Simulation summary

In$_{4}$O$_{7}$Rb$_{2}$ [P$\bar{3}$1m] by r²SCAN, averaged at 300 K → mean hole effective mass m$_{h}$* 3.40 mₑ